Computed values

compound & space group & functional & formation energy from the elements [eV atom⁻¹] \\
\hline
Sc$_{2}$CS & R$\bar{3}$m & r²SCAN & -1.55 \\
In$_{3}$NpCl$_{7}$ & Cm & r2SCAN+U & -1.48 \\
Pr$_{3}$Ni$_{4}$Ge$_{4}$ & Immm & r²SCAN & -0.73 \\
Tl$_{3}$MnSb$_{2}$Te$_{6}$ & C2/m & r2SCAN+rVV10 & -0.30 \\